HSE06 run on rhombohedral Hf2CSn [R-3m] finished: E_f = -0.79 eV/atom
r²SCAN run on monoclinic Sn3Pb3S2Se4 [C2], +0.5% equibiaxial strain in (010) finished: E_strain = 0.408 meV/atom, average of the two in-plane principal stresses (tension taken as positive) = 0.469 GPa
HSE06 run on monoclinic Cs2Ga2As2O [C2/m] finished: lowest q = 0 optical phonon frequency ν_opt (minus sign if imaginary) = 46.44 cm⁻¹
r2SCAN+D4 run on tetragonal Au3Cu [I4/mmm], -2.4% equibiaxial strain in (100) finished: theoretical band-gap energy = 0.00 eV; vs lab value: unstrained Au3Cu (ordered L1_2, Pm-3m): band gap 0 eV (metallic, no gap)
TPSS run on tetragonal FrNaHgS2 [I-4m2] finished: harmonic mean of the directional hole effective masses = 0.524 m0
GGA-PBEsol run on trigonal Cd2Zn2S3Se [P3m1] finished: stiffness matrix element C13 = 44.77 GPa, stiffness matrix element C33 = 124.0 GPa, stiffness matrix element C44 = 16.48 GPa, VRH Poisson's ratio = 0.351, polycrystalline P-wave velocity = 4.343 km s⁻¹, aggregate shear-wave velocity VS = 2.080 km s⁻¹
r²SCAN run on orthorhombic magnesium silicon diphosphide [Pna21] (remark: without LO-TO splitting) finished: highest optical phonon frequency at Γ = 499 cm⁻¹
HSE06+D3(BJ) run on orthorhombic CdSn3O4 [Amm2], +1% equibiaxial strain in (001) finished: lowest q = 0 optical phonon frequency ν_opt (minus sign if imaginary) = 77.01 cm⁻¹
r2SCAN+D3(BJ) run on monoclinic La4AsPBr4 [C2/m] finished: volume = 32.0 Å³ per atom
HSE06 run on rhombohedral SrCaBr2 [R-3m] finished: bulk modulus K = 7 GPa
r²SCAN run on orthorhombic MgBe4S2Se3 [Imm2] (remark: without LO-TO splitting) finished: highest optical phonon frequency at Γ = 604 cm⁻¹
SCAN+rVV10 run on Hf2ZnN [P63/mmc], at 4.5 GPa finished: average DOS within approximately ±0.2 eV of the Fermi level = 0.375 states/eV per atom
AM05 run on Mg2SiGeBi4 [I-4] finished: E_f = 0.15 eV/atom
GGA-PBEsol run on tetragonal CaNb2Pt2 [I4/mmm] finished: E_f = -0.36 eV/atom
HISS run on chalcopyrite copper gallium selenide finished: lowest q = 0 optical phonon frequency ν_opt (minus sign if imaginary) = 67.94 cm⁻¹
r²SCAN run on Na2Li2CaP2 [R-3m] finished: electron effective mass = 0.46 m0